DFT results

compound, case, method, remark, result
oxygen at an interstitial site near the junction of orthorhombic-phase Hf0.5Zr0.5O2(100) and amorphous SiO2, "0.2 Å into the orthorhombic Hf0.5Zr0.5O2 from interface 1, bonded to 1 Hf + 2 Zr at charge +1, bonded to 1 Hf + 2 Zr at charge -2, Fermi level at the VBM of orthorhombic Hf0.5Zr0.5O2, against O2 molecules", HSE, one site in one model; the defect moves or rebonds away from this site; not checked against measurements, defect formation energy in charge state +1 -0.76 eV; defect formation energy in charge state 0 1.04 eV; defect formation energy in charge state -1 3.80 eV; defect formation energy in charge state -2 5.00 eV
atomic oxygen adsorbed on Al-terminated NiAl(100), -, RPBE//rev-vdW-DF2, the same calculation in rev-vdW-DF2 missed its lab check, energy of formation from H2O(g) and H2(g) -1.48 eV
CH3CH(CH3)NCCH3* on Co/Si-terminated CoSi2(110), -, rev-vdW-DF2, this method missed its lab check, "formation energy (gas-phase references: CH4, NH3, H2) 3.02 eV"
H interstitial near the Ge(001) interface with HfO2, "1.4 Å into the amorphous HfO2 from interface 2, the lower (001) face of Ge against HfO2, bonded to 1 O at charge +1, bonded to 2 Hf at charge -1, Fermi level at the VBM of Ge, against H2 molecules", r²SCAN, one site in one model; not checked against measurements, defect formation energy in charge state +1 -1.12 eV
Ir(100) with adsorbed cyclo-CCCH2CHCCCHCH, -, RPBE//rev-vdW-DF2, the same calculation in rev-vdW-DF2 missed its lab check, energy of formation from CH4(g) and H2(g) 10.27 eV
N_O defect near the interface of SiO2 with the polar faces of Al0.25Ga0.75N, "1.2 Å into the amorphous SiO2 from interface 2, the N face, (000-1), of Al0.25Ga0.75N against SiO2, at a site bonded to 2 Si, Fermi level at the VBM of Al0.25Ga0.75N, against N2 molecules and O2 molecules", HSE, one site in one model; includes a wider rearrangement of the stack; not converged with the cell's size; not checked against measurements, defect formation energy in charge state +3 1.29 eV; defect formation energy in charge state +2 0.72 eV; defect formation energy in charge state +1 1.30 eV
F-precovered Mo(321) (10.8 F per nm²) with adsorbed HCOO, slab cell with a surface area of 1.11 nm², RPBE//rev-vdW-DF2, the same calculation in rev-vdW-DF2 missed its lab check on clean surfaces, "formation energy (gas-phase references: H2O, CH4, H2) 2.22 eV; ΔE_ads relative to the clean surface (positive = weaker adsorption) 1.95 eV"
Rh(CO)4 adsorbed on Rh(111) already carrying 6.0 CO adsorbates per square nanometre, slab cell with a surface area of 1.01 nm², RPBE//rev-vdW-DF2, "the same calculation in rev-vdW-DF2 missed its lab check on clean surfaces; a ligand is bound by another atom than usual; the layer rearranges into a higher form than its reference, and a lower one may exist", "ΔE_form (ref. Rh(s), CH4(g), H2O(g), H2(g)) 7.30 eV; ΔE_ads relative to the clean surface (positive = weaker adsorption) 1.07 eV"